Simulation summary

## CuMg$_{2}$ [P6$_{2}$22], +1% uniaxial strain parallel to [1-100]
r²SCAN results
theoretical band gap: 0.00 eV
measured: unstrained CuMg2 (Fddd): band gap = 0 eV (metallic, no gap)

## O$_{3}$Sc$_{2}$ [R-3c]
PET-OMat-S (machine-learned potential) results
softest optical mode frequency at q = 0 (negative if unstable): 190.0 cm-1

## Ba$_{2}$O$_{6}$ScTa [Pmm2], -3% uniaxial strain parallel to [100]
r²SCAN results
maximum first-shell Ba–neighbour separation r$_{max}$: 3.153 Å
mean strain normal to the load axis: 0.904 %

## ordered Cd$_{0.8}$Zn$_{0.2}$Te [Cm], -1.5% equibiaxial strain in (001)
PBEsol results
unit-cell edge length a: 14.74 Å
lattice parameter b: 4.442 Å
lattice constant c: 11.11 Å
D$_{calc}$: 5.964 g/cm3
⟨d$_{NN}$⟩: 2.718 Å
minimum distance from Zn to its nearest neighbors: 2.614 Å

## BrINbO, 2D sheet, in-plane strain: -0.75%, biaxial
PBE results
EA: 4.60 eV

## rock-salt KBr [Fm-3m]
SCAN results
theoretical band gap: 5.07 eV
measured: band gap = 7.5 eV (rock-salt, approximate)

## SSe$_{5}$Sn$_{3}$ [P3m1]
optB88-vdW results
harmonic average of the effective mass of holes over crystal directions: 0.553 m_e
shear modulus (VRH average): 17.71 GPa
Young's modulus (Voigt–Reuss–Hill average): 44.90 GPa
elastic modulus C$_{11}$: 96.47 GPa
elastic modulus C$_{12}$: 27.09 GPa

## CGaGeTa [R3m], lattice fixed to that of GaVCGe
PBE results
⟨d$_{NN}$⟩: 2.096 Å
average distance from the Ta site to its 3 nearest neighbors: 2.042 Å

## h-BN, +3% equibiaxial strain in (0001)
GW (G0W0@PBE) results
theoretical band gap: 4.78 eV
measured: unstrained BN (h-BN, P63/mmc): band gap = 6.1 eV

## As$_{3}$Ga$_{2}$In$_{4}$P$_{3}$ [Cm], -1.5% equibiaxial strain in (001)
optB86b-vdW results
remark: doubtful: the gap is so narrow that the bands may be inverted
electron band mass: 0.03 m_e

## Zr3Mn3Bi2 [R32], spins ferromagnetic
AM05 results
theoretical band gap: 0.00 eV

## ScGaN2 [R-3m]
PBE results
theoretical band gap: 0.86 eV

## CdMg$_{6}$Se$_{2}$Te$_{5}$ [R3m]
MACE-MPA-0 (machine-learned potential) results
bulk elastic modulus: 39 GPa

## NiSb$_{2}$Tl [P-4m2]
PBEsol results
D$_{calc}$: 7.386 g/cm3
⟨d$_{NN}$⟩: 2.555 Å
unit-cell edge length a: 4.526 Å
lattice constant c: 5.559 Å
average distance from the Ni site to its 4 nearest neighbors: 2.412 Å

## ordered CuBr$_{0.5}$I$_{0.5}$ [Pmc2$_{1}$]
SevenNet-l3i5 (machine-learned potential) results
bulk elastic modulus: 39 GPa

## Ni2Cu3Ag3 [P-6m2]
EAM (force field) results
elastic modulus C$_{11}$: 144.6 GPa
elastic modulus C$_{12}$: 158.2 GPa
elastic modulus C$_{13}$: 67.71 GPa
elastic modulus C$_{33}$: 184.2 GPa
elastic modulus C$_{44}$: 12.57 GPa

## Re2SSe3, sheet
r²SCAN+rVV10 results
near-Fermi-level density of states (DOS, window half-width ≈ 0.2 eV): 0.254 states/eV per atom

## InSc$_{2}$ [P6$_{3}$/mmc], biaxially strained by -3.6% in the (10-10) plane, cell otherwise fixed
r²SCAN results
⟨d$_{NN}$⟩: 2.910 Å
minimum distance from In to its nearest neighbors: 2.849 Å
maximum first-shell In–neighbour separation r$_{max}$: 3.314 Å

## GaLiO$_{2}$ [R-3m], lattice fixed to that of LiInO$_{2}$
MACE-MPA-0 (machine-learned potential) results
softest optical mode frequency at q = 0 (negative if unstable): -107.3 cm-1

## IrPt2Te6 [C2/m]
PBE results
unit-cell edge length a: 21.11 Å
lattice parameter b: 4.055 Å
lattice constant c: 5.362 Å
D$_{calc}$: 9.754 g/cm3
⟨d$_{NN}$⟩: 2.682 Å
β (conventional cell): 90.08 °

## ordered Ta$_{0.5}$Nb$_{0.5}$N [Cm], -3% equibiaxial strain in (010)
PBEsol results
volume: 12.5 Å3/atom

## InGaAs2 [Pmn21]
r²SCAN results
unit-cell edge length a: 4.154 Å
lattice parameter b: 8.347 Å
lattice constant c: 5.881 Å
D$_{calc}$: 5.447 g/cm3
⟨d$_{NN}$⟩: 2.495 Å

## CsW3O9 [P6/mmm], -1% uniaxial strain along [0001]
PBEsol results
mean strain normal to the load axis: 0.081 %

## Ta2W2S4Te3Se, sheet
LDA results
remark: doubtful: it includes the strain energy of another functional's geometry
formation energy: -0.65 eV/atom